With PBEsol+D3(BJ), we obtain for a calcium-on-barium substitution (CaBa) in NiAs-type BaO [P6<sub>3</sub>/mmc, #194] (substitution level 1/18) (remark: doubtful: it includes the strain energy of another functional's geometry) a substitutional energy of -0.09 eV.
Calculations on Ga6N3As2Sb [Cm] with optPBE-vdW yield an electronic DOS in a window of about ±0.4 eV centered on the Fermi energy of 0.113 states/eV per atom.